First-principles data

bare Pt(111) surface, surface Pt atom (bonded to 9 Pt, and to Si of the adsorbate; 0.2 Å above the adsorbate-free surface's top heavy atom) beside reacted SiMe3(NHSiMe3) (split into C5H16NSi2 (on Pt) and CH3 (on Pt)), adsorbate coverage of 0.94 per nm² by PBEsol ΔSCF on r²SCAN+rVV10 geometries (remark: its lab check passed, but had no case like this; other products may be lower) => Pt 4f7/2 binding energy (referenced to the Fermi level, calibrated to one measured line) 71.37 eV, Pt 4f7/2 binding energy shift relative to the substrate peak 0.31 eV